LDA predicts that CsK2I3 [P-3m1] (remark: doubtful: it includes the strain energy of another functional's geometry) has an E_f of -1.7 eV per atom. HSE06 predicts that NbMoSi4 [C2/m] has a computed band gap of 0.0 eV. PET-OMAD-S (machine-learned potential) predicts that orthorhombic ordered YIn₀.₅Al₀.₅ [Amm2, orthorhombic] (remark: without LO-TO splitting) has a maximum zone-center phonon frequency (no LO-TO splitting) of 277 cm⁻¹. PBEsol predicts that K5AuI4 [C2/m] has a V/N of 42 Å3/atom.